First-principles data

r2SCAN meta-GGA predicts that RuSi (Pm-3m, No. 221) (under a constant hydrostatic pressure of 4 GPa, in shear on (110) along [001], other stresses relaxed, stress and strain counted from the hydrostatic state) has a volume strain ε<sub>V</sub> under 1.4% applied shear strain of 0.0 %, a volume strain ε<sub>V</sub> under 3.5% applied shear strain of 0.1 %, a volume strain ε<sub>V</sub> under 7% applied shear strain of 0.4 % and a volume strain ε<sub>V</sub> under 10.5% applied shear strain of 0.9 %.
rev-vdW-DF2 gives the band of the antisymmetric Si-O stretch of O bonded to Mg and two Si (mixed with the bend of OH bonded to Si; 2 modes per cell) at the reacting site before the step Mg-O-H* + Hf(NMe2)4 → Mg-O-Hf(NMe2)3* + HNMe2 (earlier: MgCp2 binds at O-H and loses Cp as CpH, then H2O replaces the grafted group's Cp with OH, releasing CpH) on low-cristobalite SiO<sub>2</sub>(101) (single-silanol coverage: 4.9 nm⁻²) (1.6 nm² cell) (remark: such values missed their lab check in r2SCAN+rVV10; other bonds also changed, which the equation doesn't show) an intensity-weighted band centre (harmonic) of 955 1/cm.
rev-vdW-DF2 gives an ordered monolayer of the phosphonic acid C6H7O3P (R-PO(OH)2 → RPO3H* + ½ H2, R = phenyl) on clean (100) facet of ZrN (4.77 molecules per nm², 2 per cell) (remark: this kind of calculation missed its lab check) a height of the monolayer's topmost atom above that of the uncoated surface, excluding hydrogen atoms of 7.0 angstrom.
r2SCAN meta-GGA predicts that Hf-doped α-Ga<sub>2</sub>O<sub>3</sub> (R-3c) with 6.25% of the Ga sites substituted (2.6×10²¹ cm⁻³) (periodic array of neutral dopants, at the undoped r2SCAN lattice, no spin-orbit coupling) (remark: not checked against measurements) has a Fermi level position above the conduction band edge of the undoped host in the rigid-band approximation (RBA) at the same electron count of 1.804 eV and a DOS at the Fermi level in the rigid-band approximation (undoped host, same electron density) of 3e+21 per eV per cm³.
TASK predicts that antimony replacing a dangling-bond germanium atom back-bonded to three germanium atoms close to the Ge(001)–GeO<sub>2</sub> interface (1.4 Å into the Ge from interface 2) (remark: one site in one model; shallow levels aren't counted) has a most stable defect charge state with the Fermi energy at the top of the germanium valence band of 0.00 e and a stable charge state with the Fermi level at the conduction band minimum of Ge of -2 e.
r2SCAN meta-GGA predicts that an SnS-type monolayer of Sn2SSe (Sn and S above, Sn and Se below) (in a form with the polar displacement turned along the zigzag axis, on the polar form's lattice) (remark: not checked against measurements) has an energy measured from that of the polar phase of 206.27 meV per 4-atom cell.
r2SCAN meta-GGA gives interstitial H near the interface of amorphous Y2O3 on amorphous SiO2 (3.8 Å into the amorphous Y2O3 from interface 1, bonded to 1 O at charge +2, bonded to 3 Y at charge -1) (remark: one site in one model; includes a wider rearrangement of the stack; the H stays a proton, with its electrons on the stack's own atoms; not converged with the cell's size; a charge may be bound only by the small cell; its depth differs with its charge; the same calculation in HSE06 missed its lab check) a U_eff (q = +1) of 3.31 eV.
PBEsol (partly with r²SCAN force constants) + T-matrix gives the point defect H<sub>i</sub> in diamond cubic Si (Fd-3m, No. 227) (charge -1) (remark: not checked against measurements; from a small supercell, whose images affect the defect strongly) a lowest resonant phonon-scattering frequency, sharp or broad, from the scattering phase shifts of 2.9 THz.
ωB97M-V/C-PCM//B3LYP-D4 predicts that the silicon nitride wet-etch step in which water, aided by H<sub>3</sub>PO<sub>4</sub>, cleaves the Si-N bond of the model cluster Si(OH)<sub>3</sub>-NHSi(NH<sub>2</sub>)<sub>3</sub> in aqueous solution (3 further explicit waters, etchant at 1 mol/L, associative path) (remark: this method missed its lab check; ωB97M-V's Si-N barriers are far below those from measured etch rates) has a ΔG‡(25 °C, largest rise from reactants or any earlier minimum) of 68.8 kJ mol⁻¹ and a base-10 logarithm of the per-bond Eyring rate in s⁻¹ at 25 °C and an etchant concentration of 1 mol L⁻¹ of 0.7.
r2SCAN meta-GGA gives the point defect Tc<sub>Sn</sub> in rutile SnO<sub>2</sub> (net spin 1 μB at charge +2 and 2 μB at charge +1) (remark: such values missed their lab check) a lattice relaxation energy in charge state +2, starting from the relaxed structure of charge state +1 of 0.65 eV, a Huang–Rhys factor in charge state +2, starting from the geometry of charge state +1 of 12, an effective vibrational quantum ħΩ at charge +2 along the generalized coordinate Q between charge states +2 and +1 of 46 meV, a lattice relaxation energy in charge state +1, starting from the relaxed structure of charge state +2 of 0.67 eV, a Huang–Rhys factor in charge state +1, starting from the geometry of charge state +2 of 12 and an effective vibrational quantum ħΩ at charge +1 along the generalized coordinate Q between charge states +2 and +1 of 47 meV.
RPBE//rev-vdW-DF2 predicts that atomic H adsorbed on Al-terminated γ-TiAl(110) precovered with 21.2 F per nm² (1.37 nm² cell) (remark: the same calculation in rev-vdW-DF2 missed its lab check on clean surfaces; the surface itself rearranges; the layer rearranges into a lower form than its reference; an adsorbed state may be short-lived; may include a further rebuilding of the surface; the layer is metastable) has a ΔE<sub>f</sub> (vs. H<sub>2</sub>(g)) of 0.27 eV and a coverage-induced change in adsorption energy from the clean surface (positive if weaker) of 0.68 eV.
harmonic transition-state theory on optB88-vdW//rev-vdW-DF2 predicts that the reaction Rh(EtCp)(chd)* → Rh(EtCp)* + chd* on Rh(111) precovered with 1.3 (EtCp) per nm² (1.57 nm² cell, chd: 1,3-cyclohexadiene) (remark: the same calculation in rev-vdW-DF2 missed its lab check on clean surfaces' barriers; a lower path may have been missed; only an estimate, as no saddle converged; may be too fast, as any rise to the separated fragments isn't counted) has a log10 of the forward rate constant in s⁻¹ at 200 °C of -13.6, a log10 of the forward rate constant in s⁻¹ at 300 °C of -8.9, a log10 of the forward rate constant in s⁻¹ at 400 °C of -5.6 and a log10 of the reactive sticking coefficient at 300 °C, neglecting site blocking by the layer of -14.8.